According to r2SCAN, of the electrons alone, at long wavelengths, BiLaO₂Se (space group Cmcm) has an optical birefringence of 0.130 and an index of refraction (n) of 2.686.
According to r2SCAN, of the electrons alone, at long wavelengths, NbMgC₂O₅ (space group C2/m) has an optical birefringence of 0.236 and an index of refraction (n) of 1.960.
According to r2SCAN, of the electrons alone, at long wavelengths, LaLiSe₂ (space group I4₁/amd) has an optical birefringence of 0.046 and an index of refraction (n) of 2.457.
According to r2SCAN, of the electrons alone, at long wavelengths, InLuS₂ (space group R3̄m) has an optical birefringence of 0.152 and an index of refraction (n) of 2.821.
At the r2SCAN, of the electrons alone, at long wavelengths level, CuLi₂As (space group F4̄3m) shows an optical birefringence of 0.000 and an index of refraction (n) of 3.614.
As measured, SnS (orthorhombic) has a refractive index of 3.6 (single crystal, infrared, extrapolated to zero wavelength, excluding lattice and free-carrier parts, infrared reflection). According to r2SCAN, of the electrons alone, at long wavelengths, SnS (space group P63mc) has an optical birefringence of 0.982 and an index of refraction (n) of 3.350.
According to r2SCAN, of the electrons alone, at long wavelengths, orthorhombic SiP₂ (space group Pnma) has an optical birefringence of 0.558 and an index of refraction (n) of 2.922.
At the r2SCAN, of the electrons alone, at long wavelengths level, PdBaO₂ (space group Cmcm) shows an optical birefringence of 0.552 and an index of refraction (n) of 2.260.